1. amorphous indium gallium zinc oxide with an atomic ratio of In:Ga:Zn = 1:3:6, O atom (bonded to 1 Ga and 2 Zn; 3.44 Å from the defect) at interstitial H (charge -1; as H on metal; nearest metals Zn at 1.7 Å, Ga at 1.7 Å, Zn at 2.5 Å, Zn at 2.9 Å and Zn at 3.1 Å): HSE06 on r2SCAN geometries (remark: such values missed their lab check; a learned potential made the glass; usually not the lowest form at this charge; the sign means little, as η is near 1) quadrupole coupling C_Q of ¹⁷O -2.91 MHz
2. wurtzite ZnO co-doped with Li (8.33% of cation sites) and Y (8.33% of cation sites), fully relaxed, single Zn₄₀Li₄Y₄O₄₈ SQS: r2SCAN+rVV10 mean Born effective charge of O (perpendicular to c) -2.09 e, mean Born effective charge of O (along c) -2.14 e
3. gas-phase oxygen transfer Rh(hfac)(CO) + N2O → RhO(hfac)(CO) + N2, hfac: hexafluoroacetylacetonate: PW6B95-D3(BJ)//ωB97X-D3(BJ) (remark: the same calculation in ωB97M-V missed its lab check on activation energies; a far lower saddle may exist) activation enthalpy at 298 K (from separated reactants, triplet path) 116.3 kJ/mol
4. zinc blende ZnS (F4̄3m, No. 216), Ba(Zn) defect: DD-RSH-CAM distance from the Ba atom to its nearest neighbour, S (charge +2) 2.90 Å, displacement of the Ba atom from the lattice site (charge +2) 1.06 Å, distance from the Ba atom to its nearest neighbour, S (charge +1) 2.81 Å, displacement of the Ba atom from the lattice site (charge +1) 0.96 Å, distance from the Ba atom to its nearest neighbour, S (charge 0) 2.76 Å, displacement of the Ba atom from the lattice site (charge 0) 0.54 Å
5. LaCl₃(101̄0) surface, reaction La(NH2)* + 2 Cl* → La vacancy + LaCl2(NH2)(g) at a top La atom (originally bonded to 8 Cl), in-plane supercell area: 1.96 nm2: rev-vdW-DF2//r2SCAN+rVV10 (remark: not checked against measurements) desorption energy of the etch product 4.62 eV
6. α-aluminum(III) oxide, Feᵢ defect, net magnetization 0 μB (q = +2), 1 μB (q = +1), metastable geometry for q = +1: HISS (remark: the spin is unsure; a lower electronic state was found; such values missed their lab check) relaxation energy (charge +2, from the geometry of charge +1) 1.70 eV, Huang Rhys factor (charge +2, from the geometry of charge +1) 20, effective phonon energy (charge +2, along the +2/+1 configuration coordinate) 80 meV, relaxation energy (charge +1, from the geometry of charge +2) 1.74 eV, Huang Rhys factor (charge +1, from the geometry of charge +2) 21, effective phonon energy (charge +1, along the +2/+1 configuration coordinate) 79 meV
7. H₂O on Si/Ti-terminated Ti₅Si₃(0001): r2SCAN+rVV10//rev-vdW-DF2 (remark: the same calculation in rev-vdW-DF2 missed its lab check on binding energies; run without spin, with rev-vdW-DF2's change with spin added; the program warned about an electronic state) harmonic free energy of adsorption at 10 Pa (200 °C) 0.06 eV, harmonic free energy of adsorption at 10 Pa (300 °C) 0.28 eV, harmonic free energy of adsorption at 10 Pa (400 °C) 0.49 eV
8. amorphous In-Ga-Zn oxide (In:Ga:Zn = 3:2:1), O atom (neighbours In at 2.03 Å (which has 5 O), In at 2.07 Å (6 O), In at 2.09 Å (5 O)), defect-free, quenched sample 1, 1 eV broadening, energy scale calibrated to ZnO's measured peak: LAK with a full core hole on r2SCAN geometries (remark: not checked against measurements; a learned potential made the glass) peak cross-section of the O K-edge absorption (1st of 4 peaks) 0.74 Mb, peak cross-section of the O K-edge absorption (2nd of 4 peaks) 0.59 Mb, peak cross-section of the O K-edge absorption (3rd of 4 peaks) 0.67 Mb, peak cross-section of the O K-edge absorption (4th of 4 peaks) 0.66 Mb